Simulation summary

C1 Hf4 N2 [#12] / r2SCAN / mean Hf Bader volume: 14.3 Å3 / mean C Bader volume: 13.9 Å3 / mean N Bader volume: 12.0 Å3
KZn2NpCl8 [R-3] / r²SCAN+U / mean K Bader volume: 25.7 Å3 / mean Zn Bader volume: 12.7 Å3 / mean Np Bader volume: 21.3 Å3 / mean Cl Bader volume: 32.9 Å3
YAu6Sn [C2/m] / r2SCAN / Vzz(Y): -4.37 ×10²¹ V/m² / ηQ(Y): 0.42 / Vzz(Sn): -5.82 ×10²¹ V/m² / ηQ(Sn): 0.97
Cs2 F7 Tl1 Zn2 [#139] / r²SCAN with spin–orbit coupling / r2SCAN+SOC band gap: 4.74 eV
Bi1 Sc1 Sr1 [#139] / r²SCAN+rVV10 / ħω_p (intraband, unscreened): 2.12 eV / lowest unscreened intraband plasma energy over electric-field directions: 1.02 eV / lowest bulk plasmon energy: 12.11 eV / solar absorptivity of the opaque material: 65 % / VLT (10 nm film): 41 % / spectral width of the indefinite-permittivity range: 0.06 eV
Ba1 Ga4 Pd2 Pt1 [#166] / r2SCAN / spectral width of the indefinite-permittivity range: 0.10 eV / ⟨ε2^inter⟩ (800–2500 nm): 31
Cl5 Co1 Pb1 Rb1 [#15] / r²SCAN+U+rVV10 / formation energy per atom: -1.4 eV atom⁻¹
Ir1 Mg1 Sc2 [#123] / r2SCAN (remark: elastically unstable) / C11: 80.5 GPa / C12: 114 GPa / C13: 63.3 GPa / C33: 69.8 GPa / C44: 66.6 GPa / C66: 40.0 GPa
Ga4 Mn1 S8 Zn1 [#5] / r2SCAN / absolute value of the nuclear quadrupole coupling constant of manganese: 9.92 MHz / highest ν_NQR(Mn): 2.94 MHz
La2 Sc1 Y1 [#12] / r2SCAN / electron occupation of the 3d subshell per scandium atom: 1.6 / DOS-weighted average of E − EF over occupied Sc 3d states: -0.79 eV
La3 Ni8 Zn1 [#160] / r2SCAN / distance between nearest nickel atoms: 2.46 Å / Ni–Zn nearest-neighbor distance: 2.74 Å / La–Ni nearest-neighbor distance: 2.81 Å
Tl2SrHgBr6 [R3] / r²SCAN+rVV10 / formation energy per atom: -1.2 eV atom⁻¹